First-principles data

SnGe₄Si [Cm], Sn_Ge[0] center (site 8 of 8), 36-atom supercell, elemental reference states
functional: LDA
energy of formation: 0.2 eV

YPt₂Ge (001) surface [Pnma], film thickness 8.3 Å
functional: r2SCAN+SOC
surface energy σ: 1.4 J m-2

CsHgBrICl [P2₁/m]
functional: r2SCAN+D4
direction-averaged hole mass mh (harmonic mean): 1.577 mₑ

Hf₂Pd₉Sn [P4/mmm], Ta_Hf center, sublattice concentration 1/4
functional: HSE
DOS within ~0.4 eV of EF: 0.227 states/eV per atom

USbSe [P4/nmm], (100) surface, 6.1 Å film
functional: r²SCAN
theoretical bandgap: 0.0 eV

In₂MnZr₂Se₆ (110) surface [C2/m], film thickness 10.9 Å
functional: r²SCAN
electron affinity (EA): 4.3 eV

LaRhAsF [P4/nmm], (101) surface, 3.6 Å film
functional: GGA-PBEsol
remark: doubtful: the gap is so narrow that the bands may be crossed or inverted
theoretical min. direct gap: 0.496 eV

beta-NaFeO2-type zinc germanium dinitride, Au_Zn center, sublattice concentration 1/8
functional: MS0
remark: doubtful: it includes the strain energy of another functional's geometry
energy of substitution: 4.2 eV